Calculated properties

[DFT (PBEsol)] one Fe adatom at the triangular-microfaceted B step of the Ir(111) surface (remark: the same calculation in r2SCAN+rVV10 missed its lab check on barriers): hopping barrier on the upper terrace = 0.278 eV, hopping barrier along the step's foot = 0.583 eV, barrier for descending the step by a hop, from its upper edge = 0.448 eV, Ehrlich-Schwoebel barrier by a hop (descent saddle less terrace saddle) = 0.215 eV, barrier for descending the step by exchange, from its upper edge = 0.784 eV, Ehrlich-Schwoebel barrier by exchange (descent saddle less terrace saddle) = 0.551 eV
[RPBE] one Mn adatom at the triangular-microfaceted B step of the Al(111) surface (remark: the same calculation in r2SCAN+rVV10 missed its lab check on barriers; the adatom is metastable, as it's lower once it enters or rearranges the surface; it may sink or react before it hops): hopping barrier on the upper terrace = 0.072 eV, hopping barrier along the step's foot = 0.426 eV, barrier for descending the step by a hop, from its upper edge = 0.294 eV, Ehrlich-Schwoebel barrier by a hop (descent saddle less terrace saddle) = 0.239 eV, barrier for descending the step by exchange, from its upper edge = 0.008 eV, Ehrlich-Schwoebel barrier by exchange (descent saddle less terrace saddle) = -0.046 eV
[r²SCAN+rVV10] a single Zr adatom at an A step (with a square microfacet) of Cu(111) (remark: this method missed its lab check on barriers; the adatom is metastable, as it's lower once it enters or rearranges the surface): hopping barrier on the upper terrace = 0.058 eV, hopping barrier along the step's foot = 0.188 eV, barrier for descending the step by a hop, from its upper edge = 1.091 eV, Ehrlich-Schwoebel barrier by a hop (descent saddle less terrace saddle) = 1.033 eV, Ehrlich-Schwoebel barrier by exchange (descent saddle less terrace saddle) = 0.246 eV